Calculated properties

DFT (r2SCAN) predicts that a Ga atom (neighbours O at 1.90, 1.94, 1.95, 1.97 and 1.98 Å; nearest metal Ga at 2.76 Å; 4.47 Å from the defect) at an O vacancy (charge +1; the missing O was bonded to 3 Ga; nearest metals Ga at 1.9 Å, Ga at 2.3 Å, Ga at 2.9 Å, Ga at 3.2 Å and Ga at 3.5 Å) in Ga2O3 in the amorphous phase (remark: not checked against measurements; a learned potential made the glass; this method's Ga and In couplings were 30 to 70% too small in two measured radicals; the isotropic part lacks core polarization; this form is never the stable one in HSE06) has a ⁶⁹Ga isotropic HFC constant of 24.8 MHz, a principal ⁶⁹Ga hyperfine coupling constant of smallest magnitude of 24.3 MHz, an intermediate-magnitude principal value of the ⁶⁹Ga hyperfine tensor of 24.6 MHz and a principal ⁶⁹Ga hyperfine coupling constant of largest magnitude of 25.7 MHz.
DFT (r2SCAN) predicts that a Ga atom (neighbours O at 1.82, 1.84 and 1.92 Å; nearest metal Zn at 2.62 Å; 2.21 Å from the defect) with the most spin in its sphere at an O vacancy holding one H (charge 0; as H on metal; the missing O was bonded to 2 Ga and 2 Zn; nearest metals Zn at 1.4 Å, Ga at 1.9 Å, Ga at 2.3 Å, Zn at 2.6 Å and Zn at 3.0 Å) in amorphous In-Ga-Zn oxide (In:Ga:Zn = 1:1:4) (remark: not checked against measurements; a learned potential made the glass; this method's Ga and In couplings were 30 to 70% too small in two measured radicals; the isotropic part lacks core polarization; this form is never the stable one in HSE06) has a ⁶⁹Ga isotropic HFC constant of 1194 MHz, a principal ⁶⁹Ga hyperfine coupling constant of smallest magnitude of 1133 MHz, an intermediate-magnitude principal value of the ⁶⁹Ga hyperfine tensor of 1137 MHz and a principal ⁶⁹Ga hyperfine coupling constant of largest magnitude of 1311 MHz.